[PET-OMat-S (machine-learned potential)] Nb3Ru(010) surface in Immm, 9.0 Å film: surface energy = 2.21 J/m²
[MACE-MPA-0 (machine-learned potential)] Tl2O6BrCl in R3m (remark: doubtful: it relaxed to a cell whose proportions differ from the given one's by over 8%): shear modulus (Hill average) = 7.16 GPa, Young's modulus (Hill average) = 18.93 GPa, elastic constant C11 = 41.30 GPa, elastic constant C12 = 21.05 GPa, elastic constant C13 = 13.37 GPa, elastic constant C33 = 14.07 GPa
[MS-PBEl] TmAgSe2 in P2_12_12_1: density of states within about 0.4 eV of the Fermi level = 0.901 states/eV per atom, spin polarisation near the Fermi level = -64.54 %, largest spin moment on one atom = 1.670 μB
[DFT (r2SCAN)] Al4P2AsSb in Amm2, neutral aluminum antisite on the antimony site, 32-atom cell (remark: doubtful): net spin moment of the cell = 0.148 μB, largest spin moment on one atom = 0.028 μB